DFT results

YMgTl (space group P-62m) / r2SCAN / mean Bader atomic volume of yttrium: 18.8 Å3 / mean Bader atomic volume of magnesium: 8.5 Å3 / mean Bader atomic volume of thallium: 48.6 Å3
monoclinic Sn2Ti3Mn3O16 (space group Cm) / r2SCAN+U / mean Bader atomic volume of manganese: 6.8 Å3 / mean Bader atomic volume of titanium: 6.8 Å3 / mean Bader atomic volume of tin: 10.1 Å3 / mean Bader atomic volume of oxygen: 13.4 Å3
C9H12F9OP (space group R3c) / r2SCAN+rVV10 / mean Bader atomic volume of carbon: 7.3 Å3 / mean Bader atomic volume of hydrogen: 6.1 Å3 / mean Bader atomic volume of phosphorus: 4.9 Å3 / mean Bader atomic volume of oxygen: 19.0 Å3 / mean Bader atomic volume of fluorine: 15.2 Å3
LaSc4Si4 (space group P212121) / r2SCAN / mean Bader atomic volume of lanthanum: 22.7 Å3 / mean Bader atomic volume of scandium: 12.4 Å3 / mean Bader atomic volume of silicon: 28.6 Å3
orthorhombic CuGd2CsS4 (space group Cmcm) / r2SCAN+rVV10 / mean Bader atomic volume of cesium: 32.5 Å3 / mean Bader atomic volume of gadolinium: 17.0 Å3 / mean Bader atomic volume of copper: 13.4 Å3 / mean Bader atomic volume of sulfur: 28.9 Å3
Y6Si2Se3S (space group C2/m) / r2SCAN / mean Bader atomic volume of yttrium: 16.0 Å3 / mean Bader atomic volume of silicon: 33.5 Å3 / mean Bader atomic volume of selenium: 32.5 Å3 / mean Bader atomic volume of sulfur: 28.8 Å3
monoclinic ZnIrRh3 (space group C2/m) / r2SCAN / mean Bader atomic volume of rhodium: 14.4 Å3 / mean Bader atomic volume of iridium: 15.2 Å3 / mean Bader atomic volume of zinc: 10.7 Å3
monoclinic V3Nb2Si4 (space group P21/c) / r2SCAN / mean Bader atomic volume of niobium: 14.4 Å3 / mean Bader atomic volume of vanadium: 10.3 Å3 / mean Bader atomic volume of silicon: 16.5 Å3
triclinic LiMnVP3O12 (space group P-1) / r2SCAN+U / mean Bader atomic volume of lithium: 3.4 Å3 / mean Bader atomic volume of manganese: 7.7 Å3 / mean Bader atomic volume of vanadium: 6.2 Å3 / mean Bader atomic volume of phosphorus: 2.8 Å3 / mean Bader atomic volume of oxygen: 15.6 Å3
Ti2AgAl3 (space group R-3m) / r2SCAN / mean Bader atomic volume of titanium: 13.4 Å3 / mean Bader atomic volume of silver: 26.7 Å3 / mean Bader atomic volume of aluminum: 14.7 Å3
monoclinic GaEu (space group C2/m) / r2SCAN / mean Bader atomic volume of europium: 22.5 Å3 / mean Bader atomic volume of gallium: 29.2 Å3
monoclinic TaInI6 (space group C2/m) / r2SCAN+rVV10 / mean Bader atomic volume of indium: 26.0 Å3 / mean Bader atomic volume of tantalum: 14.7 Å3 / mean Bader atomic volume of iodine: 46.1 Å3
triclinic PtTeBr2 (space group P-1) / r2SCAN+rVV10 / mean Bader atomic volume of platinum: 21.2 Å3 / mean Bader atomic volume of tellurium: 23.9 Å3 / mean Bader atomic volume of bromine: 31.1 Å3
Sr3MgZn (space group Cmcm) / r2SCAN / mean Bader atomic volume of strontium: 29.1 Å3 / mean Bader atomic volume of magnesium: 50.6 Å3 / mean Bader atomic volume of zinc: 49.6 Å3
monoclinic Ag4Br5F2 (space group C2/m) / r2SCAN+rVV10 / mean Bader atomic volume of silver: 18.0 Å3 / mean Bader atomic volume of bromine: 30.9 Å3 / mean Bader atomic volume of fluorine: 13.7 Å3
monoclinic CaNa4Ge2Se6 (space group C2) / r2SCAN+rVV10 / mean Bader atomic volume of sodium: 9.8 Å3 / mean Bader atomic volume of calcium: 14.0 Å3 / mean Bader atomic volume of germanium: 16.4 Å3 / mean Bader atomic volume of selenium: 39.5 Å3
hexagonal Al3ZnLa3Ge2 (space group P-62m) / r2SCAN / mean Bader atomic volume of lanthanum: 23.1 Å3 / mean Bader atomic volume of zinc: 21.2 Å3 / mean Bader atomic volume of aluminum: 19.5 Å3 / mean Bader atomic volume of germanium: 29.0 Å3
Ba3Eu2Si2N6 (space group C2/c) / r2SCAN / mean Bader atomic volume of barium: 25.4 Å3 / mean Bader atomic volume of europium: 20.6 Å3 / mean Bader atomic volume of silicon: 3.6 Å3 / mean Bader atomic volume of nitrogen: 17.9 Å3
tetragonal InRuSc (space group I4mm) / r2SCAN / mean Bader atomic volume of scandium: 10.8 Å3 / mean Bader atomic volume of ruthenium: 22.7 Å3 / mean Bader atomic volume of indium: 20.8 Å3
monoclinic HgIrP2O8 (space group C2/m) / r2SCAN / mean Bader atomic volume of mercury: 20.9 Å3 / mean Bader atomic volume of iridium: 11.9 Å3 / mean Bader atomic volume of phosphorus: 2.9 Å3 / mean Bader atomic volume of oxygen: 14.3 Å3
triclinic C8H18N2O12Se2V2 (space group P-1) / r2SCAN+U+rVV10 / mean Bader atomic volume of nitrogen: 8.7 Å3 / mean Bader atomic volume of hydrogen: 5.4 Å3 / mean Bader atomic volume of vanadium: 7.3 Å3 / mean Bader atomic volume of carbon: 8.1 Å3 / mean Bader atomic volume of oxygen: 15.4 Å3 / mean Bader atomic volume of selenium: 17.0 Å3
tetragonal RhCoY2 (space group P4/mmm) / r2SCAN / mean Bader atomic volume of yttrium: 15.2 Å3 / mean Bader atomic volume of cobalt: 22.8 Å3 / mean Bader atomic volume of rhodium: 25.8 Å3
monoclinic GaAu11La (space group C2/m) / r2SCAN / mean Bader atomic volume of lanthanum: 21.4 Å3 / mean Bader atomic volume of gold: 19.5 Å3 / mean Bader atomic volume of gallium: 12.2 Å3
Cr3RuIr4 (space group Pmma) / r2SCAN / mean Bader atomic volume of chromium: 9.4 Å3 / mean Bader atomic volume of ruthenium: 13.6 Å3 / mean Bader atomic volume of iridium: 16.8 Å3